DFT results

At the Stillinger-Weber (force field) level, Hg5S4Te (I-4m2) (+2% biaxial strain in the (100) plane) shows a volume of 27.1 Å³/atom. At the HSE06@PBE level, monoclinic SnGe₂Si₃N₈ (No. 12) (uniaxially strained by +3.6% along [100]) shows a calculated band gap of 2.16 eV. At the DFT (PBEsol) level, cubic MnAu (No. 221) (in the unit cell of NiMn) shows a largest spin moment on one atom of 3.026 μB. Experimentally, unstrained MnAu (body-centred tetragonal, c/a < 1, P4/mmm) has an ordered moment of 4.2 μB (for Mn). At the DFT (PBE) level, rhombohedral ordered AlAs₀.₅Sb₀.₅ (No. 160) (+2% biaxial strain in (11-20), no Poisson relaxation) shows a mean distance to the nearest neighbour of 2.573 Å, a shortest distance from Sb to its first shell of neighbours of 2.659 Å and a longest distance from Sb to its first shell of neighbours of 2.731 Å. According to DFT (PBEsol), tetragonal PbHfSr₂O₆ (No. 123) (at 6 gigapascals) has a volume of 13.9 Å³/atom. According to PBE+D3(BJ), SnGeSe4 (P-3m1) (+3% shear strain between [0001] and [1-100]) has a calculated band gap of 0.00 eV. At the DFT (PBEsol) level, rhombohedral HfEuP₂ (No. 166) (at 1.5 gigapascals) shows a net moment of 1.67 μB/atom. According to DFT (PBEsol), hexagonal Sr₂Na₂CS (No. 174) (uniaxial [0001] strain of +3%, laterally clamped) has a mean distance to the nearest neighbour of 2.788 Å, a shortest distance from S to its first shell of neighbours of 2.794 Å and a longest distance from S to its first shell of neighbours of 3.178 Å.